DFT results

Crystal; Symmetry; Case; Theory; Result
molybdenum monoboride; Pnma; -; SCAN+rVV10; mean density of states in a window of roughly ±0.4 eV centred on EF 0.490 states/eV per atom
V5RhPt4(110); P4/mmm; 3.8 Å film; optB88-vdW; calculated electronic band gap 0.0 eV